wurtzite Al0.67Sc0.33N with Si on 6.25% of the cation sites and compensating vacancies on 2.08% of the cation sites, stress-free, one quasi-random Al28Sc16Si3N48 cell, uniform polarization reversal through the layered hexagonal structure
functional: LDA
remark: the same calculation in r2SCAN+rVV10 missed its lab check; real films switch at far lower fields
intrinsic E_c from the steepest slope of the path (forward): 10.0 MV/cm
theoretical intrinsic coercivity from the steepest slope of the polarization-reversal path, backward: 12.6 MV/cm

clean W(110), MoCl5 adsorbed on a full inhibitor layer of acetylacetone (enol) (bound by Hacac → C5H7O2* + ½ H2; 2.7 per nm²), lateral cell area: 1.48 nm²
functional: optB88-vdW//r2SCAN+rVV10
remark: not checked against measurements; the inhibitors move aside, over an unknown barrier
molecular adsorption energy (negative if bound): -1.08 eV